Task: estimate the BEEF-vdW result for Sn2AlCu7Pd2 in Imm2 (remark: doubtful: it includes the strain energy of another functional's geometry).
Answer: mixing energy relative to Pd2Cu7Sn3 and Pd2Cu7Al3 in the Imm2 structure 3.828 meV atom⁻¹